First-principles data

| Compound | Space group | Case | Theory | Volume [Å3/atom] |
|---|---|---|---|---|
| Ti36O | #164 | spin polarisation off | r²SCAN | 17 |